amorphous In-Ga-Zn-O (In:Ga:Zn = 10:1:1), O atom (bonded to 3 In and 1 Zn at 2.04 to 2.24 Å), melt-quench model no. 4, without defects
functional: LAK on r2SCAN geometries
remark: such values missed their lab check; a learned potential made the glass; the sign means little, as η is near 1
oxygen-17 quadrupolar coupling C_Q: -1.76 MHz

costibite CoSbS, r2SCAN-relaxed structure, a < b < c
functional: r2SCAN + spin-orbit coupling
remark: its Fermi surface is small, so slight doping could change this greatly; it has a gap, or nearly one, in some functional, so may be no metal
Fermi velocity averaged over the Fermi surface: 1.76 ×10⁵ m/s

two-atom system of uncharged Ca and W in free space, lowest state found, head-on (180° c.m. scattering), c.m. energies
functional: scalar-relativistic ωB97M-V
remark: not checked against measurements
minimum approach distance at an energy of 300 eV: 0.842 Å
minimum approach distance at an energy of 1000 eV: 0.612 Å
minimum approach distance at an energy of 3000 eV: 0.4351 Å

diamond cubic Si (Fd-3m), Bi on Si's site next to interstitial N, charge +2, Cs symmetry, local vibrational mode: the 3rd highest of 3, mostly of atoms other than the defect's N
functional: PBEsol at r2SCAN's lattice
harmonic frequency calculated in the 64-atom host supercell with one k-point: 535 cm-1

S⁻ production by DEA to gas-phase NbS2 with NbS as the neutral fragment
functional: r2SCAN-D4//ωB97X-D3(BJ)
remark: not checked against measurements
thermochemical threshold E_th(0 K): 2.93 eV

gas-phase reaction Ge2H6 → GeH(GeH3) + H2
functional: r2SCAN-D4//PBE0-D3(BJ)
remark: not checked against measurements
ΔH(298 K) of reaction: 168.4 kJ mol⁻¹

gas-phase reaction BH2(NiPr2) → BH3 + iPrN=CMe2
functional: r2SCAN-D4//PBE0-D3(BJ)
remark: not checked against measurements
ΔH(298 K) of reaction: 229.2 kJ mol⁻¹

magnesium- and zirconium-codoped wurtzite AlN, with 16.7% and 16.7% of cation sites occupied, respectively, (0001) growth plane, +2% biaxial strain, disorder represented by a single quasi-random Al32Mg8Zr8N48 supercell
functional: r2SCAN+rVV10
remark: this method missed its lab check
ε∞ (E ⊥ c): 4.97
high-frequency relative permittivity ε_∞ along c: 5.20